Simulation summary

According to PBEsol, NbNi2Se3 (P2_1/m, monoclinic) has a formation energy per atom of -0.59 eV/atom.

Experimentally, ZnO (P63mc) has a density of 5.67 g/cm³ (298 K). According to r2SCAN, B3 ZnO has a crystallographic density Dx of 5.71 g/cm³.

According to r2SCAN+rVV10, Th2OsGe (P2_1/m, monoclinic) has a modulus of rigidity (G) of 34 GPa and a Young's modulus E of 91 GPa.

According to G₀W₀@r2SCAN, Na2Ti3O7 (P2_1/m, monoclinic) has a calculated minimum direct gap minus fundamental gap from G0W0, excluding exciton binding of 0.04 eV.

At the the study of doping limits (r2SCAN, against HSE06's band edges) level, Mg2C3 (C2/m, monoclinic) shows an n-type Fermi-level limit below EC of 0.112 eV and a Fermi-level limit for hole doping, measured upward from the top of the valence band of 0.32 eV.

According to r2SCAN, the neutral palladium vacancy in SrPdSi (P2_13, cubic) has a net moment change per monovacancy (ΔM_vac) of 0.00 μ_B.

According to DD-r2SCANH with spin-orbit coupling, B-Nb2O5 (C2/c, monoclinic) has a lowest direct band-to-band transition energy minus band gap in DD-r2SCANH of 0.16 eV.

According to r2SCAN+rVV10, Zn5Te4Se (P3m1, trigonal) has a B0 of 54 GPa.

At the OFR2 level, Hf2TiN3 (P-3m1, trigonal) shows a crystallographic density Dx of 11.41 g/cm³ and an electronic DOS g(EF) of 0.34 per eV per atom.

At the PBEsol, at the ground state's structure level, KNa2GdBr6 (R3, rhombohedral) shows an estimated energy of the trivalent cerium 5d state below the bottom of the conduction band of 1.22 eV.

At the G₀W₀@r2SCAN, with the vacuum from r2SCAN level, the (010) surface plane of LaYO2(O2) (Cm, monoclinic) (remark: a learned potential puts a cut that couldn't be used 0.33 J/m² lower) shows a G0W0 electron affinity of the most stable surface of -0.19 eV and an ionisation energy of the most stable surface (G₀W₀) of 5.96 eV.

At the r2SCAN+rVV10 level, CdZn2Te3 (Cc) shows a formation energy E_f of the most favorable swap defect between two different elements of 0.03 eV.

At the r2SCAN level, LuPaTc2 (Fm-3m, cubic) shows a calculated energy gap of 0.00 eV.

According to the study of doping limits (r2SCAN+rVV10, against HSE06's band edges), CuScSeS (C2/m) has an n-type Fermi-level limit below EC of 0.84 eV and a Fermi-level limit for hole doping, measured upward from the top of the valence band of 0.05 eV.

At the r2SCAN level, Sr3NbO6 (P2_1/c, monoclinic) shows a crystallographic density Dx of 4.92 g/cm³, an energy relative to competing phases of 93 meV/atom, a cohesive energy (E_coh) of 5.80 eV/atom and an electronic DOS g(EF) of 0.31 per eV per atom.

According to r2SCAN+rVV10, Na2GeO3 (Cmc2_1, orthorhombic) has a modulus of rigidity (G) of 30 GPa and a Young's modulus E of 78 GPa.